| Compound | Space group | Theory | Energy of mixing from Hg2Mg3SSe4 and Hg2Mg3STe4 in the R3m structure [meV/atom] |
|---|---|---|---|
| Hg₄Mg₆S₂TeSe₇ | Pm | PBEsol | -16.66 |